[HSE06+D3(BJ)] V2WMoS8 (P-6m2, no. 187), neutral Mo antisite on the vanadium site, 36 atoms per supercell: electronic DOS in a window of about ±0.4 eV centered on the Fermi energy = 0.088 states/eV per atom, spin polarization near EF = -49.40 %, total magnetic moment per cell = 4.979 μ_B, maximum atom-resolved spin moment = 1.081 μ_B
[r2SCAN] Ti3C2N (C2/m, no. 12): electronic DOS in a window of about ±0.4 eV centered on the Fermi energy = 0.252 states/eV per atom